crystal & symmetry & system & method & remark & result \\
\hline
Y3PdAg2 & P-3m1 & (11-20) surface, 7.5 Å film & DFT-PBEsol & - & density of states within about 0.2 eV of the Fermi level 0.888 states/eV per atom \\
(11$\bar{2}$0)-oriented hexagonal Au$_{2}$Sb surface & P6$_{3}$/mmc & 10.4 Å thick layer & HSE12s & doubtful: it includes the strain energy of another functional's geometry & surface energy 0.73 J/m² \\